Simulation summary

RuPdAs (F-43m), (110) surface, 10.1 Å film / GAM / calculated energy gap 0.00 eV